We ran r2SCAN on HSE06 geometries on interstitial C in diamond cubic Si (Fd-3m) (charge +1, spin 1/2, about C2v symmetry, nucleus: Si with 1 C at 1.85 Å and 3 Si at 2.34 to 2.45 Å, 1.85 Å from the atom with the most spin, mean of 2 alike) (remark: the isotropic part lacks core polarization) and found that its isotropic ²⁹Si hyperfine parameter A$_{iso}$ is 28.7 MHz and its anisotropic HF interaction constant b for ²⁹Si (defined by A∥ = a + 2b) is 0.59 MHz.